Calculated properties

| formula | system | theory | d(Mg–As) for the 4 closest As atoms [angstrom] | k_stretch(Mg–As) for the 4 nearest As atoms [eV/Å²] | d(Mg–Al) for the 6 closest Al atoms [angstrom] | k_stretch(Mg–Al) for the 6 nearest Al atoms [eV/Å²] |
|---|---|---|---|---|---|---|
| B3 aluminium arsenide | Mg_i, q = +2 | DFT-r2SCAN | 2.52 | 4.7 | 2.97 | 1.9 |